Calculated properties

HgCdSeTe in Pmm2 (-3% biaxial strain in the (010) plane) was studied in r2SCAN+SOC, where its calculated Eg equals 0.00 eV.

VWSi₄ in Cmmm (+1% strain along [100], no Poisson relaxation) was studied in LDA, where its calculated Eg equals 0.00 eV.